At the HSE06 + SOC level, electrons as charge carriers in Mg₂Cd₂Te₃Se [No. 5] shows a 900 K Seebeck coefficient when doped to 1e+18 carriers per cubic centimeter of -408 uV/K, a 900 K Seebeck coefficient when doped to 1e+19 carriers per cubic centimeter of -219 uV/K and a 900 K Seebeck coefficient when doped to 1e+20 carriers per cubic centimeter of -78 uV/K.
At the r2SCAN + SOC level, hole carriers in praseodymium oxyiodide (PrOI) [No. 129] shows a 900 K Seebeck coefficient when doped to 1e+18 carriers per cubic centimeter of 731 uV/K, a 900 K Seebeck coefficient when doped to 1e+19 carriers per cubic centimeter of 533 uV/K, a 900 K Seebeck coefficient when doped to 1e+20 carriers per cubic centimeter of 337 uV/K and a 900 K Seebeck coefficient when doped to 1e+21 carriers per cubic centimeter of 154 uV/K.
At the r2SCAN + SOC level, electrons as charge carriers in Ba₆Sc₂W₃O₁₈ [No. 166] shows a 900 K Seebeck coefficient when doped to 1e+18 carriers per cubic centimeter of -779 uV/K, a 900 K Seebeck coefficient when doped to 1e+19 carriers per cubic centimeter of -581 uV/K, a 900 K Seebeck coefficient when doped to 1e+20 carriers per cubic centimeter of -382 uV/K and a 900 K Seebeck coefficient when doped to 1e+21 carriers per cubic centimeter of -177 uV/K.
At the r2SCAN + SOC level, electrons as charge carriers in Ba₃AsN [No. 194] (remark: The undoped crystal's own electrons and holes change the coefficient by 10 μV/K or more up to 10¹⁸ per cm³ at 900 K, and the second set's often at heavier doping and lower temperature too. Those values hang on the gap, and on giving electrons and holes the same relaxation time. r2SCAN usually makes a gap too narrow. HSE06 gives these bands a gap of 1.40 eV) shows a 900 K Seebeck coefficient when doped to 1e+18 carriers per cubic centimeter of -614 uV/K, a 900 K Seebeck coefficient when doped to 1e+19 carriers per cubic centimeter of -429 uV/K, a 900 K Seebeck coefficient when doped to 1e+20 carriers per cubic centimeter of -242 uV/K and a 900 K Seebeck coefficient when doped to 1e+21 carriers per cubic centimeter of -113 uV/K.
At the r2SCAN + SOC level, electrons as charge carriers in Dion–Jacobson rubidium calcium niobate shows a 900 K Seebeck coefficient when doped to 1e+18 carriers per cubic centimeter of -605 uV/K, a 900 K Seebeck coefficient when doped to 1e+19 carriers per cubic centimeter of -408 uV/K, a 900 K Seebeck coefficient when doped to 1e+20 carriers per cubic centimeter of -220 uV/K and a 900 K Seebeck coefficient when doped to 1e+21 carriers per cubic centimeter of -63 uV/K.
According to HSE06 + SOC, electrons as charge carriers in 2-manganese tetraphosphide has a 900 K Seebeck coefficient when doped to 1e+18 carriers per cubic centimeter of -729 uV/K, a 900 K Seebeck coefficient when doped to 1e+19 carriers per cubic centimeter of -532 uV/K, a 900 K Seebeck coefficient when doped to 1e+20 carriers per cubic centimeter of -340 uV/K and a 900 K Seebeck coefficient when doped to 1e+21 carriers per cubic centimeter of -178 uV/K.
According to HSE06 + SOC, electrons as charge carriers in MgZnO₂ [No. 166] has a 900 K Seebeck coefficient when doped to 1e+18 carriers per cubic centimeter of -483 uV/K, a 900 K Seebeck coefficient when doped to 1e+19 carriers per cubic centimeter of -288 uV/K and a 900 K Seebeck coefficient when doped to 1e+20 carriers per cubic centimeter of -117 uV/K.
At the r2SCAN + SOC level, hole carriers in KPt₂Se₃ [No. 166] (remark: The undoped crystal's own electrons and holes change the coefficient by 10 μV/K or more up to 10¹⁹ per cm³ at 900 K, and the second set's often at heavier doping and lower temperature too. Those values, of which some even have their sign reversed, hang on the gap, and on giving electrons and holes the same relaxation time. r2SCAN usually makes a gap too narrow. HSE06 gives these bands a gap of 1.44 eV) shows a 900 K Seebeck coefficient when doped to 1e+18 carriers per cubic centimeter of -112 uV/K, a 900 K Seebeck coefficient when doped to 1e+19 carriers per cubic centimeter of 504 uV/K, a 900 K Seebeck coefficient when doped to 1e+20 carriers per cubic centimeter of 348 uV/K and a 900 K Seebeck coefficient when doped to 1e+21 carriers per cubic centimeter of 158 uV/K.
According to HSE06 + SOC, electrons as charge carriers in SrCaZnSb₂ [No. 36] has a 900 K Seebeck coefficient when doped to 1e+18 carriers per cubic centimeter of -124 uV/K, a 900 K Seebeck coefficient when doped to 1e+19 carriers per cubic centimeter of -289 uV/K and a 900 K Seebeck coefficient when doped to 1e+20 carriers per cubic centimeter of -144 uV/K.
At the r2SCAN + SOC level, electrons as charge carriers in Ba₂ZnAsN [No. 11] (remark: The undoped crystal's own electrons and holes change the coefficient by 10 μV/K or more up to 10¹⁹ per cm³ at 900 K, and the second set's often at heavier doping and lower temperature too. Those values hang on the gap, and on giving electrons and holes the same relaxation time. r2SCAN usually makes a gap too narrow. HSE06 gives these bands a gap of 1.31 eV) shows a 900 K Seebeck coefficient when doped to 1e+18 carriers per cubic centimeter of -154 uV/K, a 900 K Seebeck coefficient when doped to 1e+19 carriers per cubic centimeter of -496 uV/K, a 900 K Seebeck coefficient when doped to 1e+20 carriers per cubic centimeter of -317 uV/K and a 900 K Seebeck coefficient when doped to 1e+21 carriers per cubic centimeter of -129 uV/K.
According to r2SCAN + SOC, hole carriers in Cs₃(B₁₂H₁₂)Cl [No. 166] has a 900 K Seebeck coefficient when doped to 1e+18 carriers per cubic centimeter of 825 uV/K, a 900 K Seebeck coefficient when doped to 1e+19 carriers per cubic centimeter of 627 uV/K, a 900 K Seebeck coefficient when doped to 1e+20 carriers per cubic centimeter of 428 uV/K and a 900 K Seebeck coefficient when doped to 1e+21 carriers per cubic centimeter of 226 uV/K.
According to HSE06 + SOC, electrons as charge carriers in CdAl₄As₄Se [No. 160] has a 900 K Seebeck coefficient when doped to 1e+18 carriers per cubic centimeter of -620 uV/K, a 900 K Seebeck coefficient when doped to 1e+19 carriers per cubic centimeter of -422 uV/K, a 900 K Seebeck coefficient when doped to 1e+20 carriers per cubic centimeter of -230 uV/K and a 900 K Seebeck coefficient when doped to 1e+21 carriers per cubic centimeter of -82 uV/K.
According to r2SCAN + SOC, electrons as charge carriers in half-Heusler LuNiBi (remark: The undoped crystal's own electrons and holes change the coefficient by 10 μV/K or more up to 10¹⁹ per cm³ at 300 K, up to 10²⁰ at 600 K and up to 10²⁰ at 900 K, and the second set's often at heavier doping and lower temperature too. Those values hang on the gap, and on giving electrons and holes the same relaxation time. HSE06 gives these bands a gap of 0.09 eV) has a 900 K Seebeck coefficient when doped to 1e+18 carriers per cubic centimeter of -20 uV/K, a 900 K Seebeck coefficient when doped to 1e+19 carriers per cubic centimeter of -36 uV/K, a 900 K Seebeck coefficient when doped to 1e+20 carriers per cubic centimeter of -161 uV/K and a 900 K Seebeck coefficient when doped to 1e+21 carriers per cubic centimeter of -140 uV/K.
According to r2SCAN + SOC, holes in parakeldyshite (Na2ZrSi2O7) [P-1] has a 900 K Seebeck coefficient when doped to 1e+18 carriers per cubic centimeter of 793 uV/K, a 900 K Seebeck coefficient when doped to 1e+19 carriers per cubic centimeter of 594 uV/K, a 900 K Seebeck coefficient when doped to 1e+20 carriers per cubic centimeter of 396 uV/K and a 900 K Seebeck coefficient when doped to 1e+21 carriers per cubic centimeter of 202 uV/K.
According to r2SCAN + SOC, electrons as charge carriers in rhombohedral lanthanum oxyfluoride has a 900 K Seebeck coefficient when doped to 1e+18 carriers per cubic centimeter of -768 uV/K, a 900 K Seebeck coefficient when doped to 1e+19 carriers per cubic centimeter of -570 uV/K, a 900 K Seebeck coefficient when doped to 1e+20 carriers per cubic centimeter of -371 uV/K and a 900 K Seebeck coefficient when doped to 1e+21 carriers per cubic centimeter of -174 uV/K.
At the r2SCAN + SOC level, electrons in CsCOF3 [P21/c] shows a 900 K Seebeck coefficient when doped to 1e+18 carriers per cubic centimeter of -559 uV/K, a 900 K Seebeck coefficient when doped to 1e+19 carriers per cubic centimeter of -362 uV/K and a 900 K Seebeck coefficient when doped to 1e+20 carriers per cubic centimeter of -176 uV/K.
According to HSE06 + SOC, hole carriers in Y₃CuO₆ [No. 2] has a 900 K Seebeck coefficient when doped to 1e+18 carriers per cubic centimeter of 778 uV/K, a 900 K Seebeck coefficient when doped to 1e+19 carriers per cubic centimeter of 579 uV/K, a 900 K Seebeck coefficient when doped to 1e+20 carriers per cubic centimeter of 381 uV/K and a 900 K Seebeck coefficient when doped to 1e+21 carriers per cubic centimeter of 183 uV/K.
According to HSE06 + SOC, electrons as charge carriers in Ba₃Si₂P₄ [No. 15] has a 900 K Seebeck coefficient when doped to 1e+18 carriers per cubic centimeter of -605 uV/K, a 900 K Seebeck coefficient when doped to 1e+19 carriers per cubic centimeter of -410 uV/K, a 900 K Seebeck coefficient when doped to 1e+20 carriers per cubic centimeter of -228 uV/K and a 900 K Seebeck coefficient when doped to 1e+21 carriers per cubic centimeter of -85 uV/K.
According to HSE06 + SOC, hole carriers in AgBiZnO₄ [No. 74] has a 900 K Seebeck coefficient when doped to 1e+18 carriers per cubic centimeter of -188 uV/K, a 900 K Seebeck coefficient when doped to 1e+19 carriers per cubic centimeter of -187 uV/K, a 900 K Seebeck coefficient when doped to 1e+20 carriers per cubic centimeter of 5 uV/K and a 900 K Seebeck coefficient when doped to 1e+21 carriers per cubic centimeter of 254 uV/K.
At the r2SCAN + SOC level, hole carriers in MoAl₃ [No. 12] (remark: The undoped crystal's own electrons and holes change the coefficient by 10 μV/K or more up to 10²⁰ per cm³ at 300 K, up to 10²¹ at 600 K and up to 10²¹ at 900 K, and the second set's often at heavier doping and lower temperature too. Those values, of which some even have their sign reversed, hang on the overlap, and on giving electrons and holes the same relaxation time. HSE06 gives these bands a gap of 0.09 eV) shows a 900 K Seebeck coefficient when doped to 1e+18 carriers per cubic centimeter of -81 uV/K, a 900 K Seebeck coefficient when doped to 1e+19 carriers per cubic centimeter of -78 uV/K, a 900 K Seebeck coefficient when doped to 1e+20 carriers per cubic centimeter of -50 uV/K and a 900 K Seebeck coefficient when doped to 1e+21 carriers per cubic centimeter of 68 uV/K.
According to HSE06 + SOC, electrons as charge carriers in KSbP₂S₆ [No. 4] has a 900 K Seebeck coefficient when doped to 1e+18 carriers per cubic centimeter of -734 uV/K, a 900 K Seebeck coefficient when doped to 1e+19 carriers per cubic centimeter of -536 uV/K, a 900 K Seebeck coefficient when doped to 1e+20 carriers per cubic centimeter of -337 uV/K and a 900 K Seebeck coefficient when doped to 1e+21 carriers per cubic centimeter of -136 uV/K.
According to r2SCAN + SOC, electrons in BaSrTiSe4 [P21/m] has a 900 K Seebeck coefficient when doped to 1e+18 carriers per cubic centimeter of -724 uV/K, a 900 K Seebeck coefficient when doped to 1e+19 carriers per cubic centimeter of -526 uV/K, a 900 K Seebeck coefficient when doped to 1e+20 carriers per cubic centimeter of -329 uV/K and a 900 K Seebeck coefficient when doped to 1e+21 carriers per cubic centimeter of -145 uV/K.
According to r2SCAN + SOC, electrons as charge carriers in bismuth dioxide (BiO₂) [No. 15] has a 900 K Seebeck coefficient when doped to 1e+18 carriers per cubic centimeter of -673 uV/K, a 900 K Seebeck coefficient when doped to 1e+19 carriers per cubic centimeter of -475 uV/K, a 900 K Seebeck coefficient when doped to 1e+20 carriers per cubic centimeter of -280 uV/K and a 900 K Seebeck coefficient when doped to 1e+21 carriers per cubic centimeter of -104 uV/K.
According to r2SCAN + SOC, hole carriers in AgScTe₂ [No. 164] (remark: The undoped crystal's own electrons and holes change the coefficient by 10 μV/K or more up to 10¹⁸ per cm³ at 300 K, up to 10¹⁹ at 600 K and up to 10²⁰ at 900 K, and the second set's often at heavier doping and lower temperature too. Those values hang on the gap, and on giving electrons and holes the same relaxation time. r2SCAN usually makes a gap too narrow. HSE06 gives these bands a gap of 0.52 eV) has a 900 K Seebeck coefficient when doped to 1e+18 carriers per cubic centimeter of 33 uV/K, a 900 K Seebeck coefficient when doped to 1e+19 carriers per cubic centimeter of 68 uV/K and a 900 K Seebeck coefficient when doped to 1e+20 carriers per cubic centimeter of 142 uV/K.